First-principles data

Si(100)-(2×1) with coadsorbed OH and H (one pair per dimer, all OH along one edge of the dimer row), band of the rock of CH3 bonded to C (mixed with the N-C stretch of CH2 bonded to C and N; the 2nd highest in wavenumber of 3 such; 3 modes per cell) at the reacting site after the step O-H* + Hf(NEtMe)4 → O-Hf(NEtMe)3* + HNEtMe, cell area 1.2 nm²
functional: rev-vdW-DF2
remark: the product may have lower forms
intensity-weighted average harmonic wavenumber: 864 cm⁻¹

amorphous SiO₂ with 4.1 OH/nm², band of the umbrella of SiH3 bonded to O (one mode per cell) at the reacting site before the step O-H* + O-SiH3* → (O)2SiH2* + H2 (earlier: SiH3(NiPr2) binds at O-H and loses NiPr2 as HNiPr2), cell area 1.5 nm²
functional: rev-vdW-DF2
remark: such values missed their lab check in r2SCAN+rVV10; one small patch, and a learned potential made the glass
vibrational frequency in the harmonic approximation: 929 cm⁻¹

β-Si₃N₄(0001) (NH₂: 6.0 nm⁻², NH: 6.0 nm⁻²), band of the rock of NH2 bonded to Si (2 modes per cell) at the reacting site before the step N-H* + SiMe2(NMe2)2 → N-SiMe(NMe2)2* + CH4, cell area 1.5 nm²
functional: r2SCAN+rVV10
remark: such values missed their lab check in r2SCAN+rVV10; less sure, as it couples to atoms that were held
intensity-weighted average harmonic wavenumber: 882 cm⁻¹
harmonic band position after H → D exchange: 708 cm⁻¹

fluorinated monoclinic HfO2(-111), with 18.3 F per nm², band of the Hf-F stretch of F bonded to two Hf (mixed with the antisymmetric Hf-F stretch of F bonded to three Hf; skeletal bend at Hf bonded to five F and three O; 6 modes per cell), cell area 1.3 nm²
functional: rev-vdW-DF2
remark: such values missed their lab check in r2SCAN+rVV10; less sure, as it couples to atoms that were held
intensity-weighted average harmonic wavenumber: 534 cm⁻¹